[HSEsol+SOC] enargite Cu₃AsS₄, Te incorporated on the S sublattice (site 2 of 3), 1 in every 16 substituted (remark: doubtful): calculated widest DOS gap near the Fermi level EF = 1.006 eV [experimental value: undoped Cu3AsS4 (enargite, Pmn21): band gap = 1.3 eV]